First-principles data

an adlayer of cymene on Ru(0001), 1.59 nm² cell, cymene: p-cymene | r²SCAN+rVV10//rev-vdW-DF2 (remark: not checked against measurements) | mean energy of adsorption per adsorbed species at 0.6 nm⁻² (more negative = stronger binding, zero = unbound): -3.25 eV | mean energy of adsorption per adsorbed species at 1.3 nm⁻² (more negative = stronger binding, zero = unbound): -3.04 eV | mean energy of adsorption per adsorbed species at 1.9 nm⁻² (more negative = stronger binding, zero = unbound): -2.81 eV
an adlayer of PF3 on Al/Ru-terminated RuAl(110), 1.01 nm² cell | optB88-vdW//rev-vdW-DF2 (remark: not checked against measurements; a forced packing, past saturation) | mean energy of adsorption per adsorbed species at 6.9 nm⁻² (more negative = stronger binding, zero = unbound): -1.19 eV
(110) facet of RhAl, Al/Rh-terminated, with adsorbed CH<sub>3</sub>, A = 1.01 nm² | optB88-vdW//rev-vdW-DF2 (remark: not checked against measurements; a forced packing, past saturation) | mean energy of adsorption per adsorbed species at 11.9 nm⁻² (more negative = stronger binding, zero = unbound): -1.21 eV
adsorption layer of CH<sub>3</sub> on the (210) facet of HfSi (silicon termination, cell edges b < c < a), A = 1.07 nm² | optB88-vdW//rev-vdW-DF2 (remark: not checked against measurements) | mean energy of adsorption per adsorbed species at 0.9 nm⁻² (more negative = stronger binding, zero = unbound): -1.88 eV | mean energy of adsorption per adsorbed species at 1.9 nm⁻² (more negative = stronger binding, zero = unbound): -1.93 eV | mean energy of adsorption per adsorbed species at 3.7 nm⁻² (more negative = stronger binding, zero = unbound): -1.95 eV | mean energy of adsorption per adsorbed species at 5.6 nm⁻² (more negative = stronger binding, zero = unbound): -1.93 eV | mean energy of adsorption per adsorbed species at 7.5 nm⁻² (more negative = stronger binding, zero = unbound): -1.86 eV | mean energy of adsorption per adsorbed species at 9.4 nm⁻² (more negative = stronger binding, zero = unbound): -1.73 eV
NH<sub>3</sub> adsorbed on Ni-terminated δ-Ni<sub>2</sub>Si(100) (axes b < a < c), A = 1.05 nm² | rev-vdW-DF2 (remark: not checked against measurements; the program warned about an electronic state) | mean energy of adsorption per adsorbed species at 7.6 nm⁻² (more negative = stronger binding, zero = unbound): -0.59 eV
C<sub>6</sub>H<sub>6</sub> adlayer on the Si-terminated C54 TiSi<sub>2</sub>(111) surface, A = 1.82 nm² | RPBE//rev-vdW-DF2 (remark: not checked against measurements; at best metastable in rev-vdW-DF2; lies above a mixture of thinner and denser layers in rev-vdW-DF2) | mean energy of adsorption per adsorbed species at 2.8 nm⁻² (more negative = stronger binding, zero = unbound): 0.59 eV
adlayer of cod on Si-terminated PtSi(011) (axes b < a < c), 1.58 nm² cell, cod: 1,5-cyclooctadiene | rev-vdW-DF2 (remark: not checked against measurements; a forced packing, past saturation) | mean energy of adsorption per adsorbed species at 3.8 nm⁻² (more negative = stronger binding, zero = unbound): -1.05 eV
NO adlayer on the Si-terminated (10-11) surface of hexagonal MoSi<sub>2</sub>, A = 1.07 nm² | RPBE//rev-vdW-DF2 (remark: not checked against measurements; the surface itself rearranges) | mean energy of adsorption per adsorbed species at 8.4 nm⁻² (more negative = stronger binding, zero = unbound): -1.09 eV
(110) facet of CoSi<sub>2</sub>, Co/Si-terminated, with adsorbed PF<sub>3</sub>, A = 1.21 nm² | RPBE//rev-vdW-DF2 (remark: not checked against measurements) | mean energy of adsorption per adsorbed species at 0.8 nm⁻² (more negative = stronger binding, zero = unbound): -0.94 eV | mean energy of adsorption per adsorbed species at 1.6 nm⁻² (more negative = stronger binding, zero = unbound): -0.94 eV | mean energy of adsorption per adsorbed species at 2.5 nm⁻² (more negative = stronger binding, zero = unbound): -0.91 eV | mean energy of adsorption per adsorbed species at 3.3 nm⁻² (more negative = stronger binding, zero = unbound): -0.90 eV | mean energy of adsorption per adsorbed species at 4.1 nm⁻² (more negative = stronger binding, zero = unbound): -0.71 eV | mean energy of adsorption per adsorbed species at 4.9 nm⁻² (more negative = stronger binding, zero = unbound): -0.56 eV
an adlayer of AlCl on Ni(111), 0.85 nm² cell | RPBE//rev-vdW-DF2 (remark: not checked against measurements; lies above a mixture of thinner and denser layers in rev-vdW-DF2) | mean energy of adsorption per adsorbed species at 2.4 nm⁻² (more negative = stronger binding, zero = unbound): -2.50 eV
(110) facet of NiAl, Al/Ni-terminated, with adsorbed CO, A = 0.94 nm² | RPBE//rev-vdW-DF2 (remark: not checked against measurements; a forced packing, past saturation) | mean energy of adsorption per adsorbed species at 14.9 nm⁻² (more negative = stronger binding, zero = unbound): 0.03 eV | mean energy of adsorption per adsorbed species at 17.0 nm⁻² (more negative = stronger binding, zero = unbound): 0.35 eV
adsorption layer of NO on the (210) facet of TiSi (silicon termination, cell edges b < c < a), A = 0.97 nm² | optB88-vdW//rev-vdW-DF2 (remark: not checked against measurements; the surface itself rearranges; a forced packing, past saturation) | mean energy of adsorption per adsorbed species at 13.3 nm⁻² (more negative = stronger binding, zero = unbound): -1.84 eV
CO-covered Co(0001), A = 0.85 nm² | RPBE//rev-vdW-DF2 (remark: not checked against measurements; the surface itself rearranges; a forced packing, past saturation) | mean energy of adsorption per adsorbed species at 16.5 nm⁻² (more negative = stronger binding, zero = unbound): -0.28 eV
C<sub>2</sub>H<sub>4</sub>-covered Rh(211), A = 1.07 nm² | optB88-vdW//rev-vdW-DF2 (remark: a forced packing, past saturation) | mean energy of adsorption per adsorbed species at 7.5 nm⁻² (more negative = stronger binding, zero = unbound): -0.75 eV
(110) facet of CoAl, Al/Co-terminated, with adsorbed AlCl, A = 0.91 nm² | r²SCAN+rVV10//rev-vdW-DF2 (remark: not checked against measurements; lies above a mixture of thinner and denser layers in rev-vdW-DF2; the slab's lower magnetic state isn't used) | mean energy of adsorption per adsorbed species at 2.2 nm⁻² (more negative = stronger binding, zero = unbound): -3.55 eV | mean energy of adsorption per adsorbed species at 3.3 nm⁻² (more negative = stronger binding, zero = unbound): -3.55 eV | mean energy of adsorption per adsorbed species at 4.4 nm⁻² (more negative = stronger binding, zero = unbound): -3.63 eV | mean energy of adsorption per adsorbed species at 5.5 nm⁻² (more negative = stronger binding, zero = unbound): -3.64 eV
an adlayer of cod on Al/Ir-terminated IrAl(110), 1.79 nm² cell, cod: 1,5-cyclooctadiene | r²SCAN+rVV10//rev-vdW-DF2 (remark: not checked against measurements) | mean energy of adsorption per adsorbed species at 0.6 nm⁻² (more negative = stronger binding, zero = unbound): -2.26 eV | mean energy of adsorption per adsorbed species at 1.1 nm⁻² (more negative = stronger binding, zero = unbound): -2.14 eV | mean energy of adsorption per adsorbed species at 1.7 nm⁻² (more negative = stronger binding, zero = unbound): -1.85 eV | mean energy of adsorption per adsorbed species at 2.2 nm⁻² (more negative = stronger binding, zero = unbound): -1.72 eV | mean energy of adsorption per adsorbed species at 2.8 nm⁻² (more negative = stronger binding, zero = unbound): -1.61 eV | mean energy of adsorption per adsorbed species at 3.4 nm⁻² (more negative = stronger binding, zero = unbound): -1.27 eV
NO overlayer on ScSi(010) (mixed Sc/Si termination, c < a < b), A = 1.16 nm² | RPBE//rev-vdW-DF2 (remark: not checked against measurements; the surface itself rearranges; lies above a mixture of thinner and denser layers in rev-vdW-DF2; the program warned about an electronic state) | mean energy of adsorption per adsorbed species at 5.2 nm⁻² (more negative = stronger binding, zero = unbound): -2.53 eV
CO adlayer on the Al-terminated Al<sub>3</sub>Ta (110) facet, A = 1.4 nm² | optB88-vdW//rev-vdW-DF2 (remark: not checked against measurements) | mean energy of adsorption per adsorbed species at 0.7 nm⁻² (more negative = stronger binding, zero = unbound): -0.90 eV | mean energy of adsorption per adsorbed species at 2.2 nm⁻² (more negative = stronger binding, zero = unbound): -0.85 eV | mean energy of adsorption per adsorbed species at 4.3 nm⁻² (more negative = stronger binding, zero = unbound): -0.78 eV | mean energy of adsorption per adsorbed species at 6.5 nm⁻² (more negative = stronger binding, zero = unbound): -0.80 eV | mean energy of adsorption per adsorbed species at 8.6 nm⁻² (more negative = stronger binding, zero = unbound): -0.78 eV | mean energy of adsorption per adsorbed species at 10.8 nm⁻² (more negative = stronger binding, zero = unbound): -0.76 eV
C<sub>6</sub>H<sub>6</sub> adsorbed on Ru/Si-terminated CsCl-type RuSi(110), A = 1.7 nm² | optB88-vdW//rev-vdW-DF2 (remark: not checked against measurements) | mean energy of adsorption per adsorbed species at 0.6 nm⁻² (more negative = stronger binding, zero = unbound): -0.65 eV | mean energy of adsorption per adsorbed species at 1.2 nm⁻² (more negative = stronger binding, zero = unbound): -0.58 eV
(111) facet of Al<sub>3</sub>Sc, Al/Sc-terminated, with adsorbed AlCl, A = 1.16 nm² | rev-vdW-DF2 (remark: not checked against measurements; lies above a mixture of thinner and denser layers in rev-vdW-DF2) | mean energy of adsorption per adsorbed species at 8.6 nm⁻² (more negative = stronger binding, zero = unbound): -1.97 eV
adsorbed layer of Zn atoms on Ir(111), A = 1.03 nm² | optB88-vdW//rev-vdW-DF2 (remark: not checked against measurements) | mean energy of adsorption per adsorbed species at 1.0 nm⁻² (more negative = stronger binding, zero = unbound): -1.68 eV | mean energy of adsorption per adsorbed species at 15.5 nm⁻² (more negative = stronger binding, zero = unbound): -1.83 eV | mean energy of adsorption per adsorbed species at 18.4 nm⁻² (more negative = stronger binding, zero = unbound): -1.54 eV
N(CH<sub>3</sub>)<sub>3</sub>-covered Pt(111), A = 1.29 nm² | optB88-vdW//rev-vdW-DF2 | mean energy of adsorption per adsorbed species at 0.8 nm⁻² (more negative = stronger binding, zero = unbound): -1.48 eV | mean energy of adsorption per adsorbed species at 1.6 nm⁻² (more negative = stronger binding, zero = unbound): -1.34 eV | mean energy of adsorption per adsorbed species at 2.3 nm⁻² (more negative = stronger binding, zero = unbound): -1.23 eV | mean energy of adsorption per adsorbed species at 3.1 nm⁻² (more negative = stronger binding, zero = unbound): -1.06 eV
PhEt-covered molybdenum (321) surface, 1.67 nm² cell, PhEt: ethylbenzene | r²SCAN+rVV10//rev-vdW-DF2 (remark: not checked against measurements) | mean energy of adsorption per adsorbed species at 0.6 nm⁻² (more negative = stronger binding, zero = unbound): -2.97 eV | mean energy of adsorption per adsorbed species at 1.2 nm⁻² (more negative = stronger binding, zero = unbound): -2.99 eV | mean energy of adsorption per adsorbed species at 1.8 nm⁻² (more negative = stronger binding, zero = unbound): -2.96 eV | mean energy of adsorption per adsorbed species at 2.4 nm⁻² (more negative = stronger binding, zero = unbound): -2.59 eV
an adlayer of CO on Si-terminated NbSi2(10-12), 1.53 nm² cell | RPBE//rev-vdW-DF2 (remark: not checked against measurements) | mean energy of adsorption per adsorbed species at 0.7 nm⁻² (more negative = stronger binding, zero = unbound): -1.02 eV | mean energy of adsorption per adsorbed species at 2.0 nm⁻² (more negative = stronger binding, zero = unbound): -0.95 eV | mean energy of adsorption per adsorbed species at 3.9 nm⁻² (more negative = stronger binding, zero = unbound): -0.84 eV | mean energy of adsorption per adsorbed species at 5.9 nm⁻² (more negative = stronger binding, zero = unbound): -0.72 eV | mean energy of adsorption per adsorbed species at 6.5 nm⁻² (more negative = stronger binding, zero = unbound): -0.64 eV | mean energy of adsorption per adsorbed species at 7.8 nm⁻² (more negative = stronger binding, zero = unbound): -0.54 eV
CH<sub>3</sub>* on Al-terminated γ-TiAl(110), A = 1.37 nm² | rev-vdW-DF2 (remark: not checked against measurements; the surface itself rearranges; at best metastable in rev-vdW-DF2) | mean energy of adsorption per adsorbed species at 8.8 nm⁻² (more negative = stronger binding, zero = unbound): -1.92 eV | mean energy of adsorption per adsorbed species at 11.7 nm⁻² (more negative = stronger binding, zero = unbound): -1.81 eV | mean energy of adsorption per adsorbed species at 14.6 nm⁻² (more negative = stronger binding, zero = unbound): -1.39 eV